bare Cu(111) versus amorphous HfO2 with 6.7 OH per nm², initial uptake of (cyclopentadienyl)tris(dimethylamido)hafnium after the inhibitor bis(dimethylamino)dimethylsilane (100 Pa; a full layer wherever it stays), precursor at 10 Pa | transition-state theory on optB88-vdW//r²SCAN+rVV10 (no better than guessing on published processes) (remark: r2SCAN+rVV10 missed its lab check on sticking probabilities; first steps on ideal surfaces, not a film's selectivity; one patch of a glass that a learned potential made; this approach missed its lab check on selectivity; uptake on Cu(111) may be too high; uptake on HfO2 is rough) | log10 of the uptake rate on Cu(111) over that on HfO2 (150 °C): 24.5 | log10 of the uptake rate on Cu(111) over that on HfO2 (250 °C): 21.2 | log10 of the uptake rate on Cu(111) over that on HfO2 (350 °C): 18.7